Computed values

InVSbF6 (P3, trigonal) by hybrid DFT (HSE06) (remark: doubtful: it relaxed to a cell whose proportions differ from the given one's by over 8%) -> cell volume per atom 20.4 Å³/atom